Calculated properties

- Cu3Nb2O8 (space group P-1): SevenNet-0 (machine-learned potential) (remark: not the ground state) mean atomic volume 12 Å^3/atom
- Hf2ZrTaSi2 (space group Fmm2): DFT-PBEsol mean atomic volume 18 Å^3/atom